DFT results

We ran the Bethe-Salpeter equation for an X-ray absorption spectrum (on r2SCAN's bands) on PClF$_4$ in No. 63 and found that its BSE absorption cross-section at the first P K-edge peak is 0.74 Mb.
We ran the Bethe-Salpeter equation for an X-ray absorption spectrum (on r2SCAN's bands) on phosphoryl trifluoride (POF$_3$) in No. 160 and found that its BSE absorption cross-section at the first P K-edge peak is 1.21 Mb.